formula & space group & case & method & remark & result \\
\hline
amorphous Si₃N₄ with 4.3 NH₂ and 4.3 NH per 100 Å² of surface & - & dicarbonyl(methylcyclopentadienyl)(nitrosyl)molybdenum adsorbed on a full inhibitor layer of acetic acid (bound by AcOH + NH2* → C2H3O2* + NH3; 4.3 per nm²), lateral cell area: 1.16 nm² & rev-vdW-DF2//r2SCAN+rVV10 & not checked against measurements; one patch of a glass that a learned potential made; the slab has a lower form & non-dissociative adsorption energy (negative if bound) -0.75 eV \\
HfSi₂ (hafnium disilicide) & Cmcm & carbon interstitial (Cᵢ) & r2SCAN & - & defect relaxation volume (216-site supercell) 12.8 Å^3; d_min(defect–Si) 1.85 Å; Bader charge on the C point-defect atom -2.72 e \\
Rh (rhodium) & Fm3̄m & molybdenum diffusion via vacancies, replacing rhodium, with a rhodium-site vacancy as its partner & PBEsol on r2SCAN geometries & the same calculation in r2SCAN missed its lab check on differences between solutes; a lower, disordered structure isn't counted & activation energy of diffusion with equilibrium vacancies 4.33 eV; extrinsic diffusion activation energy (fixed vacancy concentration) 2.16 eV \\
clean α-Al₂O₃(0001) & - & C atom (in C3H9OSi; bonded to 3 H and Si; one of 2 alike) of reacted SiMe3(OMe) (split into C3H9OSi (on Al and O) and CH3 (on Al)), θ = 0.73 nm⁻² & r2SCAN on r2SCAN+rVV10 geometries & other products may be lower & atoms-in-molecules (AIM) charge on C in the ground state -0.79 e; Bader charge of C with the core hole (hole charge included) -1.43 e; Bader electron gain ΔN of the adsorbate in response to core ionization (overestimates the transferred charge) 0.10; spread of initial-state C 1s binding-energy shifts over like sites (maximum minus minimum) 0.06 eV \\
Li substituting for Zn at the 180° domain wall on (213̄0) in wurtzite ZnO & - & IDB* model, kink interval 2½ cells, step mechanism: kink motion, charge: -1, wall area per defect: 89 Å² & PBEsol on r2SCAN+rVV10 geometries & not checked against measurements & ΔE‡ for motion of the undefected domain wall, same area of wall 0.482 eV \\
gaseous InFCl2 & - & - & ωB97M-V//r2SCAN+rVV10 & only r2SCAN+rVV10 has a lab check's verdict & ΔE_dimerization per dimer (negative if bound) -2.08 eV \\
aqueous conversion of [Cu(C6H5O2)(H2O)3]⁺ (square pyramidal, doublet, ligand bound by 1 phenolic O and 1 phenolic OH, protonated at coordinated phenolic O) to [Cu(C6H5O2)(H2O)4]⁺ (square pyramidal, doublet, ligand bound by 1 phenolic O, protonated at phenolic O) & - & balanced by liquid water; ligand, in any protonation state: catecholate & ωB97M-V/SMD//B3LYP-D4 with no outer waters & not checked against measurements & standard Gibbs energy change at 25 °C 7.5 kJ mol⁻¹ \\
PtAl2 & Fm-3m & interstitial Cl, under 1 bar each of HCl and H2, if no compound forms & r2SCAN+rVV10 on rescaled r2SCAN geometries & not checked against measurements; a lower, broken-up form of the interstitial isn't counted & log10 of the equilibrium concentration of dissolved Cl in atoms per host atom at 100 °C -45.8; log10 of the equilibrium concentration of dissolved Cl in atoms per host atom at 400 °C -26.8; log10 of the equilibrium concentration of dissolved Cl in atoms per host atom at 800 °C -17.8 \\